Computed values

amorphous In-Zn oxide (In:Zn = 1:5), O atom (bonded to 1 In and 3 Zn at 1.97 to 2.13 Å) (the higher in coupling of 2 such), defect-free, quenched sample 6 | LAK on r²SCAN geometries (remark: such values missed their lab check; a learned potential made the glass) | nuclear quadrupole coupling constant C_Q of ¹⁷O: 2.08 MHz
a-In–Ga–Zn–O with cation ratio In:Ga:Zn = 2:1:3, O atom (bonded to 2 In and 1 Ga; 3.60 Å from the defect) at interstitial H (charge -1; as a hydroxyl; nearest metals Ga at 2.3 Å, Zn at 2.6 Å, Ga at 2.6 Å, In at 2.8 Å and In at 2.8 Å) | HSE06 on r²SCAN geometries (remark: such values missed their lab check; a learned potential made the glass; metals trap two of the electrons, and in HSE06 such forms are almost never as stable as charge +1; includes a lasting rearrangement of the glass) | nuclear quadrupole coupling constant C_Q of ¹⁷O: 4.48 MHz
amorphous In-Ga-Zn oxide (In:Ga:Zn = 3:1:1), O atom (bonded to 2 In and 1 Zn; 2.91 Å from the defect) at an O vacancy (charge +2; the missing O was bonded to 3 In and 1 Zn; nearest metals In at 2.2 Å, In at 2.4 Å, Zn at 2.7 Å, In at 2.7 Å and Zn at 2.9 Å) | HSE06 on r²SCAN geometries (remark: such values missed their lab check; a learned potential made the glass) | nuclear quadrupole coupling constant C_Q of ¹⁷O: 5.63 MHz
a-InGaO (In:Ga = 3:1), O atom (bonded to 4 In at 2.15 to 2.23 Å), quenched structure 7, no defects | r²SCAN with semicore states (remark: such values missed their lab check; a learned potential made the glass) | nuclear quadrupole coupling constant C_Q of ¹⁷O: -2.17 MHz